* tetragonal ZnPdZr6 (I4/mmm): r²SCAN modulus of elasticity in shear 45 GPa, Young's modulus 118 GPa
* triclinic Li3AlB2O6 (P-1): r²SCAN modulus of elasticity in shear 43 GPa, Young's modulus 108 GPa
* enargite Cu3AsS4: r²SCAN modulus of elasticity in shear 37 GPa, Young's modulus 96 GPa; vs experiment: Cu3AsS4 (phase not stated): shear modulus 47.5 GPa (298 K, ultrasound), Young's modulus 132 GPa (298 K)
* monoclinic Cu2KSb2 (C2/m): r²SCAN modulus of elasticity in shear 28.4 GPa, Young's modulus 70 GPa
* tetragonal Ga2GeTe (I-42d): r²SCAN modulus of elasticity in shear 33 GPa, Young's modulus 83 GPa
* hexagonal ZnKAs (P63/mmc): r²SCAN modulus of elasticity in shear 26 GPa, Young's modulus 64 GPa
* orthorhombic NiSbAs (Pmn21): r²SCAN modulus of elasticity in shear 54 GPa, Young's modulus 139 GPa
* tetragonal Y2SiS (I41/amd): r2SCAN+rVV10 modulus of elasticity in shear 56 GPa, Young's modulus 136 GPa
* monoclinic Co2Mg3Dy4 (P2/m): r²SCAN modulus of elasticity in shear 25 GPa, Young's modulus 64 GPa
* trigonal ordered Hg0.8Cd0.2Te (P3m1): r2SCAN+rVV10 modulus of elasticity in shear 13 GPa, Young's modulus 35 GPa; vs experiment: Hg0.8Cd0.2Te (alloy, F-43m): Young's modulus 48.1 GPa (single crystal, (111) face, Bridgman-grown)
* monoclinic NaRhS2O8 (C2/m): r2SCAN+rVV10 modulus of elasticity in shear 37 GPa, Young's modulus 91 GPa
* Ta5NiRu6 (Immm): r²SCAN modulus of elasticity in shear 78 GPa, Young's modulus 213 GPa
* tetragonal Ag3SrSi (P4/nmm): GGA-PBEsol modulus of elasticity in shear 22 GPa, Young's modulus 60 GPa
* Mn2AlCr3Se8 (R-3m): r2SCAN+rVV10 modulus of elasticity in shear 30 GPa, Young's modulus 80 GPa
* orthorhombic AlBa3P3 (Cmce): r²SCAN modulus of elasticity in shear 20 GPa, Young's modulus 53 GPa
* KCuSe2 (Pmmm): r2SCAN+rVV10 modulus of elasticity in shear 11 GPa, Young's modulus 31 GPa